GGA-PBEsol run on Ag3Rh3Ir6Al4 intermetallic in Cm finished: density of states N(E) averaged over approximately EF ± 0.4 eV = 0.859 states/eV per atom
GGA-PBEsol run on platinum palladium silicide (PtPdSi) in Amm2 finished: average volume per atom = 14.1 A^3/atom